First-principles data

Y3InN [Pm-3m] was studied in DFT (r2SCAN), where its ε2 at 0.5 eV excluding the intraband (Drude) term equals 0.00, its ε2 at 0.75 eV excluding the intraband (Drude) term equals 0.00, its ε2 at 1 eV excluding the intraband (Drude) term equals 0.15, its ε2 at 1.25 eV excluding the intraband (Drude) term equals 8.2, its ε2 at 1.5 eV excluding the intraband (Drude) term equals 20 and its ε2 at 2 eV excluding the intraband (Drude) term equals 24.